Calculated properties

HfO2 (Pca21), H at an interstitial site adjacent to Ta replacing Hf, charge -1, spin 1/2, about C1 symmetry, nucleus: O with 2 Hf at 2.05 to 2.11 Å, 1 Ta at 2.06 Å and 1 H at 2.28 Å, 2.06 Å from the atom with the most spin / hybrid DFT (HSE06) (remark: the electron may be partly the host's own) / principal component of A(¹⁷O) with the smallest absolute value: 3.69 MHz / ¹⁷O HFC principal value A_ii (second largest in magnitude): 4.80 MHz / largest-magnitude principal value of the ¹⁷O hyperfine tensor: -14.1 MHz / core contribution to the ¹⁷O Fermi contact term: 3.33 MHz
Cl* on Si-terminated TaSi2(10-12) with CH3O* preadsorbed at a coverage of 7.9 nm⁻², periodic surface cell of 1.53 square nanometres / RPBE//rev-vdW-DF2 (remark: the same calculation in rev-vdW-DF2 missed its lab check on clean surfaces; the surface itself rearranges; the layer rearranges into a lower form than its reference; an adsorbed state may be short-lived; the layer has a lower arrangement that the search missed; the search may have missed a lower arrangement of the layer; may include a further rebuilding of the surface) / adsorption energy ΔE_ads (exothermic negative): -2.44 eV
an N vacancy with added H near the interface of SiO2 on GaN(1-100), 0.5 Å into the GaN from interface 1 / DFT (r2SCAN) (remark: one site in one model; includes a wider rearrangement of the stack; the carrier is trapped on other atoms nearby; not checked against measurements) / binding energy of H (positive for bound) referenced to the H interstitial 5.7 Å deep in GaN, E_F at the conduction-band minimum of GaN: 2.14 eV
α-Al2O3 (R-3c), F replacing O adjacent to Cl replacing O, charge +1, spin 1/2, about C1 symmetry, nucleus: Al with 4 O at 1.77 to 2.01 Å and 1 Cl at 2.18 Å, 2.56 Å from the atom with the most spin / r2SCAN on HSE06 geometries (remark: this charge is never the stable one) / atomic spin population (Voronoi partitioning): 0.236 electrons
reaction Ni(EtCp)* → Ni* + (EtCp)* on Al-terminated Ni2Al3(10-11) / optB88-vdW//rev-vdW-DF2 (remark: the same calculation in rev-vdW-DF2 missed its lab check; the surface itself rearranges; DFT didn't follow the whole path) / activation energy from the adsorbed reactant: 1.72 eV
(001)-oriented polar orthorhombic Hf0.5Zr0.5O2 (space group Pca2_1) between short-circuited (110)-oriented molybdenum electrodes, 8 cation planes thick, ordered alloy, bcc Mo strained to fit the film, abrupt single-domain model, polarization counted from cubic fluorite, with Sc in place of all the outermost cations and 1/2 O removed for each outermost cation at its top interface, polarized away from the top interface, at the interface that the polarization points away from / r2SCAN+rVV10 (remark: not checked against measurements) / areal density of O(film)–Mo(electrode) contacts: 11.4 per nm² / min. contact length (film O to electrode Mo): 2.06 Å / ⟨d⟩ of O(film)–Mo(electrode) contacts: 2.14 Å / areal density of Sc(film)–Mo(electrode) contacts: 20.2 per nm² / min. contact length (film Sc to electrode Mo): 3.07 Å / ⟨d⟩ of Sc(film)–Mo(electrode) contacts: 3.51 Å
gaseous MgCpPh, name: (cyclopentadienyl)(phenyl)magnesium / G0W0@ωB97X-D3(BJ)//ωB97X-D3(BJ) (remark: not checked against measurements) / E_B of occupied level 14 (numbered from the HOMO, degenerate levels grouped): 18.1 eV / E_B of occupied level 15 (numbered from the HOMO, degenerate levels grouped): 18.8 eV / E_B of occupied level 16 (numbered from the HOMO, degenerate levels grouped): 22.7 eV / E_B of occupied level 17 (numbered from the HOMO, degenerate levels grouped): 25.7 eV / E_B of occupied level 18 (numbered from the HOMO, degenerate levels grouped): 27.1 eV
monoclinic ZrO2, Mo replacing Zr, charge -1, spin 3/2, about C1 symmetry, nucleus: O with 2 Zr at 2.04 to 2.08 Å and 1 Mo at 2.06 Å, 2.06 Å from the atom with the most spin / PBEsol on HSE06 geometries / ¹⁷O Fermi contact term: 0.43 MHz / anisotropic ¹⁷O hyperfine coupling constant b (A∥ = a + 2b): 1.76 MHz / atomic spin population (Voronoi partitioning): 0.077 electrons
CH4 oxidative addition at Ir(Me-amd)(CO) forming IrH(Me-amd)(CH3)(CO) in the gas phase, Me-amd: N,N'-dimethylacetamidinate / PBE0-D3(BJ)//ωB97X-D3(BJ) (remark: the same calculation in ωB97M-V missed its lab check on activation energies) / relative enthalpy ΔH of the singlet TS in step 2 of 2 at 298 K (separated reactants as zero): -75.1 kJ/mol
the reaction Ru(CH2CHCHCH2)(PhEt)* → Ru(CH2CHCHCH)(PhEt)* + H* on Ru(0001) precovered with 3.8 NH per nm², 1.59 nm² cell, PhEt: ethylbenzene / harmonic transition-state theory on optB88-vdW//rev-vdW-DF2 (remark: the same calculation in rev-vdW-DF2 missed its lab check on clean surfaces' barriers; a bond is so stretched that an adsorbate may be little more than its pieces; may be too fast, as any rise to the separated fragments isn't counted) / lg(k_fwd/s⁻¹) at 200 °C: 6.3 / lg(k_fwd/s⁻¹) at 300 °C: 7.4 / lg(k_fwd/s⁻¹) at 400 °C: 8.1
Ru substituting for Sc at the coincidence interface of Al3Sc(111) with two sheets of graphene, substituting on the most open Sc site, one solute atom per 0.87 nm², matched at 3:16 surface cells, rotated by 30°, graphene strained by 1.8% and 1.8% / r2SCAN+rVV10 (remark: not checked against measurements; an idealized interface, with no sites tried inside the graphene) / solute binding energy relative to a substitutional site in bulk Al3Sc, negative if bound: -1.18 eV
beta-Si3N4, Ti replacing Si adjacent to a Si-on-N antisite defect, charge 0, spin 1/2, on the N site with 3 Si at a mean 1.73 Å, about Cs symmetry, nucleus: Si with 4 N at 1.72 to 1.73 Å, 3.53 Å from the atom with the most spin, mean of 2 alike / r2SCAN on HSE06 geometries (remark: the isotropic part lacks core polarization) / A_iso(²⁹Si): -17.0 MHz / anisotropic ²⁹Si hyperfine constant b (A∥ = a + 2b): -0.72 MHz
ZrSiO4 (I41/amd), vacancy of O next to a vacancy of Si, charge -1, spin 1/2, about C1 symmetry / hybrid DFT (HSE06) (remark: this charge is never the stable one) / total spin population on the O atoms: 1.00 electrons / total spin population on the Si atoms: 0.01 electrons / total spin population on the Zr atoms: -0.01 electrons
the reaction Si2H6* → 2 SiH3* on Mo(321) precovered with 10.8 F per nm², 1.11 nm² cell / optB88-vdW//rev-vdW-DF2 (remark: the same calculation in rev-vdW-DF2 missed its lab check on clean surfaces' barriers; the layer rearranges into a higher form than its reference, and a lower one may exist; the barrier may be too low, as DFT didn't follow the whole path) / reverse barrier height, E_b,rev, from products at infinite separation on the surface: 1.12 eV / transition-state energy relative to the gas-phase reactant: -0.29 eV
amorphous indium-gallium oxide (1:1 In:Ga), O atom (bonded to 4 In; 3.83 Å from the defect) at an O vacancy (charge 0; the missing O was bonded to 3 In and 1 Ga; nearest metals In at 1.7 Å, Ga at 1.8 Å, In at 2.2 Å, In at 2.6 Å and Ga at 3.0 Å) / HSE06 on r2SCAN geometries (remark: such values missed their lab check; a learned potential made the glass) / nuclear quadrupole coupling constant C_Q of ¹⁷O: 2.63 MHz
amorphous form of HfOF2, reaction Hf* + 4 F* + 4 HBr(g) → Hf vacancy + HfBr4(g) + 4 HF(g) at a top Hf atom (originally bonded to 6 F), in-plane supercell area: 1.39 nm2 / r2SCAN+rVV10 (remark: this method missed its lab check on which materials etch; one site of one small amorphous model) / overall energy of reaction per atom etched: 3.71 eV
gaseous C6H5Br, name: bromobenzene / binary-encounter-Bethe (BEB) theory on G0W0 levels//ωB97X-D3(BJ) (remark: not checked against measurements) / rate coefficient for ionization by electron impact (Maxwell–Boltzmann distribution, k_BT_e = 2 eV): 6e-16 m³/s / rate coefficient for ionization by electron impact (Maxwell–Boltzmann distribution, k_BT_e = 3 eV): 4.5e-15 m³/s / rate coefficient for ionization by electron impact (Maxwell–Boltzmann distribution, k_BT_e = 5 eV): 2.7e-14 m³/s / rate coefficient for ionization by electron impact (Maxwell–Boltzmann distribution, k_BT_e = 10 eV): 1.3e-13 m³/s
gas-phase metathesis [NiCl2(tmeda)] + SiH(CH3)3 → [NiHCl(tmeda)] + SiCl(CH3)3, tmeda: tetramethylethylenediamine / transition-state theory with Eckart tunneling on PW6B95-D3(BJ)//ωB97X-D3(BJ) (remark: not checked against measurements) / log10 k at 100 °C (high-pressure limit, k in cm³ molecule⁻¹ s⁻¹): -27.0 / log10 k at 200 °C (high-pressure limit, k in cm³ molecule⁻¹ s⁻¹): -24.7 / log10 k at 300 °C (high-pressure limit, k in cm³ molecule⁻¹ s⁻¹): -23.2 / log10 k at 400 °C (high-pressure limit, k in cm³ molecule⁻¹ s⁻¹): -22.1
zincblende Ge0.5Si0.5, N at an interstitial site, ordered host, defect in charge state +1, excluding free-carrier scattering / r2SCAN + T-matrix and Boltzmann transport (remark: this method missed its lab check on dopants that give free carriers; rough, as its electronic state depends on the k-points; the real, disordered material conducts heat much less well) / concentration of defects at which the phonon thermal conductivity at 300 K falls by 10%: 1.1e+18 per cm³ / concentration of defects at which the phonon thermal conductivity at 300 K falls by 50%: 3.2e+19 per cm³
Ti2CN (I41/amd), O bound to the C vacancy, O neighboring 6 Ti, after a single N hop from its own site to one normally held by C / DFT (r2SCAN) (remark: not checked against measurements; the lowest interstitial has a host atom off its site, which may take a high barrier to reach; in the undisturbed crystal it would dissolve less, bind to vacancies much more strongly and perhaps move faster; the lone vacancy reconstructs, with one N atom moved from its own site to a site of C) / E_b of interstitial O to the vacancy (no ZPE, E_b > 0 for attraction): 5.65 eV / interstitial O–vacancy binding energy including zero-point energy (positive = attractive): 5.65 eV
inward diffusion of O at the Si-terminated hexagonal MoSi2(10-11) surface, the most weakly bound atom of an adsorbed layer of 5.6 O atoms/nm² (4 per cell), with the others left on the surface, from its most stable site on the surface to that up to 2.15 Å deep / BEEF-vdW on rescaled rev-vdW-DF2 geometries (remark: not checked against measurements; the saddle leads to a state with a displaced host atom) / overall barrier height excluding zero-point energy: 2.11 eV
fourth transition state in the aqueous cleavage of the Ge-N bond of Ge(OH)3-NHGeH3 (a cluster model of germanium oxynitride) by H2O2 (keeping its O-O bond), 3 further explicit waters, etchant at 1 mol/L, associative path; at this point: Ge-N breaks / B3LYP-D4/C-PCM / length of the Ge–N bond to the leaving group: 2.840 Å / abs(ν_imag): 119 cm⁻¹
β-Ga2O3, Ga-site vacancy adjacent to F replacing O, with the Ga site 4-coordinated by O (⟨d⟩ = 1.84 Å) and the O site 3-coordinated by Ga (⟨d⟩ = 1.91 Å), net spin moment 3 μ_B at q = +1, 2 μ_B at q = 0, q = +1 metastable / DD-r2SCAN (remark: the host also self-traps holes; such barriers missed their lab check, and real ones can be far lower) / hole capture barrier from Marcus theory (initial charge state 0): 0.00 eV
interstitial oxygen close to the interface of o-Hf0.5Zr0.5O2(100) with amorphous Al2O3, 0.6 Å into the orthorhombic Hf0.5Zr0.5O2 from interface 1, bonded to 1 Al + 1 Hf + 1 O + 1 Zr at charge +2, bonded to 1 Al + 1 Hf + 1 Zr at charge -2 / hybrid DFT (HSE06) (remark: one site in one model; the defect moves or rebonds away from this site; this method missed its lab check; includes rebonding) / total mass-weighted displacement, 0/-2: 19.9 amu^½ Å
α-cristobalite SiO2(101) with 4.9 single silanols per nm², etch step (*NH)(*O)2SiF + HF(g) + NH3(g) → (*O)2SiF2···*NH2 + NH3(g) (HF adding across the Si-N back bond, with NH3 as the proton's relay; NH in place of one of the site's O neighbours), 1.63 nm² cell / r2SCAN+rVV10 (remark: a proton is already shared or passed in the adsorbed state) / ZPE correction to the coadsorption energy of the two reactant molecules before reaction: 0.22 eV
amorphous In-Ga-Zn oxide (In:Ga:Zn = 3:1:1), O atom (bonded to 2 In and 1 Zn; to 3 In and 1 Zn without the defect; 2.18 Å from the defect) at an O vacancy holding one H (charge +1; as H on metal; the missing O was bonded to 2 In and 2 Zn; nearest metals Zn at 1.9 Å, Zn at 1.9 Å, In at 2.1 Å, In at 2.5 Å and Zn at 3.7 Å) / LAK on r2SCAN geometries (remark: such values missed their lab check; a learned potential made the glass; the sign means little, as η is near 1) / nuclear quadrupole coupling constant C_Q of ¹⁷O: 3.98 MHz
vitreous GeS2, reaction Ge-S + H2S → Ge-SH + H-S of one molecule with one Ge-S bond, at a typical Ge–S–Ge linkage of 98°, breaking bond 2.21 Å, target Ge bonded to 4 S, leaving S to 2 Ge / rev-vdW-DF2 on r2SCAN+rVV10 geometries (remark: not checked against measurements; a learned potential made the glass) / E(pre-reaction complex) − E(empty glass) − E(free molecule): 0.30 eV
diamond cubic Si (Fd-3m), Pt on Si's site next to Sn on Si's site, charge +1, spin 1/2, about Cs symmetry, nucleus: Si with 3 Si at 2.33 to 2.36 Å and 1 Sn at 2.55 Å, 6.22 Å from the atom with the most spin / DD-PBE0 on HSE06 geometries / atomic spin population (Voronoi partitioning): 0.032 electrons
ZrN (Fm-3m), pulled along [100] under a steady isostatic pressure of 4 GPa, otherwise free to deform, stress and strain zeroed after pressurization / DFT (r2SCAN) / strain perpendicular to both the pulling direction and [010] at 1% axial extension: -0.2 % / strain perpendicular to both the pulling direction and [010] at 2.5% axial extension: -0.4 % / strain perpendicular to both the pulling direction and [010] at 5% axial extension: -0.8 % / strain perpendicular to both the pulling direction and [010] at 7.5% axial extension: -1.1 %
orthorhombic antipolar HfO2 (space group No. 61, Pbca) containing lanthanum on 12.5% of its cation sites and charge-balancing oxygen vacancies on 3.12% of its O sites, epitaxially strained to the (001) plane of the polar phase at 0% biaxial strain, in its own lowest-energy orientation, single Hf28La4O62 SQS / DFT (LDA) (remark: not checked against measurements) / shortest cell edge in the pseudocubic setting: 5.049 Å / b_pc (a_pc ≤ b_pc ≤ c_pc): 5.087 Å / longest cell edge in the pseudocubic setting: 5.211 Å
zincblende ZnS, Ag replacing Zn, total magnetic moment 1 μB for q = 0 and 0 μB for q = -1 / DD-r2SCAN (remark: such values missed their lab check) / 0 K emission peak width (FWHM) for capture of a CBM electron by the 0 charge state: 0.20 eV / photoluminescence linewidth at 0 K for recombination of a valence-band hole with the defect in charge state -1: 0.18 eV
homogeneous gas-phase protolytic reaction between InCl3 and CH3SH producing In(CH3S)Cl2 and HCl / transition-state theory with Eckart tunneling on CCSD(T)//ωB97X-D3(BJ) (remark: the same calculation in ωB97M-V missed its lab check on rates; its basis overbinds saddles with such heavy atoms, so the barrier is probably too low) / log10 k at 100 °C (high-pressure limit, k in cm³ molecule⁻¹ s⁻¹): -13.5 / log10 k at 200 °C (high-pressure limit, k in cm³ molecule⁻¹ s⁻¹): -13.7 / log10 k at 300 °C (high-pressure limit, k in cm³ molecule⁻¹ s⁻¹): -13.7 / log10 k at 400 °C (high-pressure limit, k in cm³ molecule⁻¹ s⁻¹): -13.7